r2SCAN predicts that La2Ni9Sb (Cmmm) has a shear modulus of 60 GPa and a Young's modulus of 157 GPa. r2SCAN gives SnBa3N (#123) a shear modulus of 21 GPa and a Young's modulus of 53 GPa. r²SCAN+rVV10 gives ordered Hf0.25Zr0.75O2 (#2) a shear modulus of 96 GPa and a Young's modulus of 244 GPa. r2SCAN gives InTi3C2 MAX phase a shear modulus of 122 GPa and a Young's modulus of 293 GPa. r2SCAN predicts that B2 YIr (Pm-3m) has a shear modulus of 46 GPa and a Young's modulus of 124 GPa. r2SCAN gives Sc2CO (R-3m) a shear modulus of 128 GPa and a Young's modulus of 308 GPa. r2SCAN predicts that ErNiP (P63/mmc) has a shear modulus of 70 GPa and a Young's modulus of 180 GPa. r2SCAN gives IrTi (#65) a shear modulus of 81 GPa and a Young's modulus of 220 GPa. r2SCAN predicts that InK3P2 (#72) has a shear modulus of 11 GPa and a Young's modulus of 28 GPa. r2SCAN gives Ti4CO (#74) a shear modulus of 92 GPa and a Young's modulus of 233 GPa. r²SCAN+rVV10 predicts that Sc3SbTe3 (#11) has a shear modulus of 29 GPa and a Young's modulus of 72 GPa. r2SCAN gives LuSeO3F (#2) (treated as non-magnetic) a shear modulus of 29 GPa and a Young's modulus of 70.4 GPa. r²SCAN+D4 predicts that 1T-TiSe2 (P-3m1) has a shear modulus of 23 GPa and a Young's modulus of 57 GPa. r2SCAN predicts that Zr3Li4O8 (#13) has a shear modulus of 64 GPa and a Young's modulus of 162 GPa. r2SCAN gives Ta4Mo3Ir (Pmmm) a shear modulus of 103 GPa and a Young's modulus of 272 GPa. r2SCAN predicts that DyRh2Ge2 (I4/mmm) has a shear modulus of 72 GPa and a Young's modulus of 185 GPa. r2SCAN predicts that Ni9Hf2Mg (#123) has a shear modulus of 92 GPa and a Young's modulus of 235 GPa. r2SCAN gives rubidium pentafluoroaluminate (#123) a shear modulus of 18 GPa and a Young's modulus of 45 GPa. r2SCAN predicts that NbIn8Sc7F48 (#148) has a shear modulus of 22 GPa and a Young's modulus of 43 GPa. r²SCAN+rVV10 predicts that Bi2GeO5 (#36) has a shear modulus of 47 GPa and a Young's modulus of 117 GPa. r2SCAN predicts that FeMn4Ge (#8) has a shear modulus of 41 GPa and a Young's modulus of 105 GPa. r2SCAN predicts that Co4Ga3Pb (R-3m) has a shear modulus of 57 GPa and a Young's modulus of 148 GPa. r²SCAN+rVV10 gives Cu3BaO4 (#65) a shear modulus of 41 GPa and a Young's modulus of 107 GPa. r2SCAN predicts that RuCuO4 (#14) has a shear modulus of 71 GPa and a Young's modulus of 191 GPa. r²SCAN+rVV10 predicts that Ga4SrO7 (#15) has a shear modulus of 36 GPa and a Young's modulus of 98 GPa. r2SCAN gives SnAgLu (#189) a shear modulus of 44 GPa and a Young's modulus of 112 GPa. r²SCAN+rVV10 gives ReSb7As24Te48 (Cm) a shear modulus of 14 GPa and a Young's modulus of 35 GPa. r2SCAN gives MnFe2Co3 (P4/mmm) a shear modulus of 126 GPa and a Young's modulus of 315 GPa. r2SCAN predicts that Ni8Mo (#139) has a shear modulus of 98 GPa and a Young's modulus of 258 GPa. r2SCAN gives PdTbAs (#62) a shear modulus of 55 GPa and a Young's modulus of 142 GPa. r²SCAN+rVV10 gives C4N5S3 (#14) a shear modulus of 12 GPa and a Young's modulus of 30 GPa. r2SCAN gives FeLaB (#129) a shear modulus of 22 GPa and a Young's modulus of 59 GPa.